amorphous SiO2 with 4.1 OH/nm², reaction [CHO2]* + Mo(CO)6 → [CHO2]Mo(CO)5* + CO at a full inhibitor layer of HCOOH (bound by HCOOH + OH* → CHO2* + H2O; 4.1 per nm²), less one molecule per cell,, surface cell area 1.45 nm², p = 10 Pa | transition-state theory on ωB97M-V//r²SCAN+rVV10 (remark: not checked against measurements; from a constrained structure, not a true saddle; one patch of a glass that a learned potential made; the slab has a lower form; with estimated vibrations) | Arrhenius activation energy of the reaction from the adsorbed state (250 °C): 1.57 eV | log10 of the rate constant of the reaction from the adsorbed state in s⁻¹ (250 °C): -2.2 | log10 of the reverse rate constant in s⁻¹ (250 °C): 6.0 | log10 of the reaction probability per collision (250 °C): -10.5
SiBr3CH3* → SiBr2CH3* + Br* on the Si-terminated Mo3Si(110) surface | r²SCAN+rVV10//rev-vdW-DF2 (remark: the same calculation in rev-vdW-DF2 missed its lab check; DFT didn't follow the whole path) | energy of the transition state relative to the gas-phase reactant: -0.42 eV
an adatom of F on free-standing monolayer arsenene (buckled honeycomb) | r²SCAN+rVV10 | most stable charge with Fermi level in mid gap: 0.00 e
organosilicate glass (SiCOH) with one methyl group to each Si (modelled as Si22C22O33H66), one triplet O2 molecule | transition-state theory on rev-vdW-DF2 on r²SCAN+rVV10 geometries (remark: not checked against measurements; the glass is a bond-switching model; the search can miss sites where the gas takes an electron or reacts; uncertain by an order of magnitude or more; a real film may be far more permeable; in some cells a lower path may be missing, or what the saddle joins is unconfirmed, or the barrier is only a lower bound for its path, or the top is approximate, as no saddle converged, or the gas only turns or shifts at the saddle, or one of the path's saddles is unconfirmed, so the barrier may be too low) | log10 of the permeability in mol/(m s Pa) (dilute gas, 25 °C, median over 5 cells): -18.1 | log10 of the permeability in mol/(m s Pa) (dilute gas, 200 °C, median over 5 cells): -16.7 | log10 of the permeability in mol/(m s Pa) (dilute gas, 400 °C, median over 5 cells): -15.9